Calculated properties

rigid-ion Morse (force field) gives tetragonal GeO4Ti (I-4m2, tetragonal) (biaxially strained by -1.2% in the (110) plane) (remark: without LO-TO splitting) a top zone-centre optical mode of 836 cm⁻¹.
PBEsol gives monoclinic KNa2OPS3 (Cm, monoclinic) a V/N of 21.7 Å^3/atom.
vdW-DF-C09 predicts that trigonal FIrS (P3m1, trigonal) has a lowest optical-branch frequency at the BZ center (negative for an imaginary mode) of 237.7 cm⁻¹.
HSE06 predicts that tetragonal Ac2CaO4 (I4/mmm, tetragonal) (remark: without LO-TO splitting) has a top zone-centre optical mode of 642 cm⁻¹.